{"formula": "Hf2Si2O5N2 with an amorphous structure", "case": "reaction Hf-O + H2 → Hf-H + H-O of one molecule with one Hf-O bond, minimum from a search over such bonds", "xc": "r²SCAN+rVV10", "remark": "barely checked against measurements; a learned potential made the glass; probably about 0.2 eV too low, to judge by coupled cluster on molecules; the search is unsure in glasses with a metal; the attacked bond doesn't fully break; a higher saddle may lie on the way", "reaction barrier measured from the free molecule and the empty glass [eV]": 0.68}
{"formula": "α-cristobalite SiO2(101) with 4.9 single Si-OH groups per nm²", "case": "reaction O-La(iPrCp)2* + O3 → O-La(iPrCp)(iPrCpO3)* (oxidant's insertion; following O-H* + La(iPrCp)3 → O-La(iPrCp)2* + iPrCpH; the grafted La is bonded to two O and two OH of the surface), surface supercell of 1.63 nm²", "xc": "RPBE//r²SCAN+rVV10", "remark": "not checked against measurements; a barrierless path may exist; a higher saddle may lie on the way; one determinant describes ozone poorly; the reference surface relaxed to a lower form", "relative energy of the transition state (zero = separated reactants) [eV]": 0.58}
{"formula": "GeSe2 with an amorphous structure", "case": "reaction Se-Se + HBr → Se-Br + H-Se of one molecule with one Se-Se bond, at one 2.36 Å bond picked as typical, with the attacked Se bonded to 1 Ge and 1 Se, and the leaving Se to 1 Se and 1 Ge at an angle of 101° to the bond", "xc": "PBE0-D3(BJ) on r²SCAN+rVV10 geometries", "remark": "barely checked against measurements; a learned potential made the glass; other bonds change too; probably about 0.2 eV too low, to judge by coupled cluster on molecules", "reaction barrier measured from the free molecule and the empty glass [eV]": 1.15, "activation energy relative to the molecule's lowest-energy state next to the bond [eV]": 1.44}
{"formula": "As2Se3 with an amorphous structure", "case": "reaction Se-Se + H2O → Se-OH + H-Se of one molecule with one Se-Se bond, representative 2.37 Å Se–Se bond, attacked Se with 1 Se + 1 As neighbours, leaving Se with 1 Se + 1 As at 101° to the bond", "xc": "rev-vdW-DF2 on r²SCAN+rVV10 geometries", "remark": "barely checked against measurements; a learned potential made the glass; probably about 0.2 eV too low, to judge by coupled cluster on molecules", "reaction barrier measured from the free molecule and the empty glass [eV]": 1.29, "activation energy relative to the molecule's lowest-energy state next to the bond [eV]": 1.58}
{"formula": "amorphous SiO2 with one OH group per six Si atoms (Si36O75H6 model)", "case": "reaction Si-O + H2S → Si-SH + H-O of one molecule with one Si-O bond, attack on Si bonded to 4 O, cleaving one typical 1.59 Å bond to O that bridges 2 Si at 172°", "xc": "rev-vdW-DF2 on r²SCAN+rVV10 geometries", "remark": "barely checked against measurements; the glass is a bond-switching model; probably about 0.2 eV too low, to judge by coupled cluster on molecules; the attacked bond doesn't fully break", "reaction barrier measured from the free molecule and the empty glass [eV]": 2.13, "activation energy relative to the molecule's lowest-energy state next to the bond [eV]": 1.80}
{"formula": "amorphous GeO2", "case": "reaction Ge-O + CH3OH → Ge-OCH3 + H-O of one molecule with one Ge-O bond, at one 1.76 Å bond picked as typical, with the attacked Ge bonded to 4 O, and the leaving O to 2 Ge at an angle of 126° to the bond", "xc": "r²SCAN+rVV10", "remark": "barely checked against measurements; a learned potential made the glass; probably about 0.2 eV too low, to judge by coupled cluster on molecules; the attacked bond doesn't fully break", "reaction barrier measured from the free molecule and the empty glass [eV]": 0.78, "activation energy relative to the molecule's lowest-energy state next to the bond [eV]": 1.52}
{"formula": "amorphous Al3O3N", "case": "reaction Al-N + H2 → Al-H + H-N of one molecule with one Al-N bond, at one 1.89 Å bond picked as typical, with the attacked Al bonded to 1 O and 3 N, and the leaving N to 4 Al at angles of 82°, 88° and 114° to the bond", "xc": "r²SCAN on r²SCAN+rVV10 geometries", "remark": "barely checked against measurements; a learned potential made the glass; other bonds change too; probably about 0.2 eV too low, to judge by coupled cluster on molecules; the search is unsure in glasses with a metal; the attacked bond doesn't fully break", "reaction barrier measured from the free molecule and the empty glass [eV]": 3.01, "activation energy relative to the molecule's lowest-energy state next to the bond [eV]": 0.79}
{"formula": "amorphous Si44O66 (SiOₓ, x = 1.5)", "case": "reaction Si-O + NH3 → Si-NH2 + H-O of one molecule with one Si-O bond, site selected for a low-lying product state, Si–O distance 1.63 Å, first shell of 4 O for the attacked Si and 2 Si for the leaving O, Si–O–Si = 153°", "xc": "rev-vdW-DF2 on r²SCAN+rVV10 geometries", "remark": "barely checked against measurements; the glass is a bond-switching model; probably about 0.2 eV too low, to judge by coupled cluster on molecules", "reaction barrier measured from the free molecule and the empty glass [eV]": 0.78, "activation energy relative to the molecule's lowest-energy state next to the bond [eV]": 1.08}
{"formula": "amorphous SiOCN with 11% H (modelled as Si40O40N18C10H14)", "case": "reaction Si-C + H2S → Si-SH + H-C of one molecule with one Si-C bond, lowest found in a search over such bonds", "xc": "PBE0-D3(BJ) on r²SCAN+rVV10 geometries", "remark": "barely checked against measurements; the glass is a bond-switching model; probably about 0.2 eV too low, to judge by coupled cluster on molecules; includes a lasting rearrangement of the glass", "reaction barrier measured from the free molecule and the empty glass [eV]": 1.14}
{"formula": "SiN:H (Si-rich, amorphous, H content 13 at.%, model Si52N56H16)", "case": "reaction Si-H + HCl → Si-Cl + H2 of one molecule with one Si-H bond, at one 1.5 Å bond picked for a low transition state and for a low product, with the attacked Si bonded to 1 H, 2 N and 1 Si, and the leaving H to 1 Si", "xc": "rev-vdW-DF2 on r²SCAN+rVV10 geometries", "remark": "barely checked against measurements; the glass is a bond-switching model; probably about 0.2 eV too low, to judge by coupled cluster on molecules", "reaction barrier measured from the free molecule and the empty glass [eV]": 0.07, "activation energy relative to the molecule's lowest-energy state next to the bond [eV]": 0.41}
{"formula": "CaMgSi2O6 with an amorphous structure", "case": "reaction Mg-O + NH3 → Mg-NH2 + H-O of one molecule with one Mg-O bond, at one 2.1 Å bond picked for a low transition state, with the attacked Mg bonded to 5 O, and the leaving O to 1 Si, 2 Mg and 1 Ca at angles of 94°, 96° and 163° to the bond", "xc": "PBE0-D3(BJ) on r²SCAN+rVV10 geometries", "remark": "barely checked against measurements; a learned potential made the glass; other bonds change too; probably about 0.2 eV too low, to judge by coupled cluster on molecules; the search is unsure in glasses with a metal", "reaction barrier measured from the free molecule and the empty glass [eV]": 0.79, "activation energy relative to the molecule's lowest-energy state next to the bond [eV]": 1.32}
{"formula": "GeSe with an amorphous structure", "case": "reaction Ge-Se + CH3OH → Ge-OCH3 + H-Se of one molecule with one Ge-Se bond, minimum from a search over such bonds", "xc": "r²SCAN+rVV10", "remark": "barely checked against measurements; a learned potential made the glass; probably about 0.2 eV too low, to judge by coupled cluster on molecules; a higher saddle may lie on the way", "reaction barrier measured from the free molecule and the empty glass [eV]": 0.50}